Computed values

PrRh2P2(101) surface (P4/nmm), P termination above Rh
functional: DFT (r2SCAN)
surface relaxation Δz of the outer P atoms (relative to the slab center, outward positive): -0.32 Å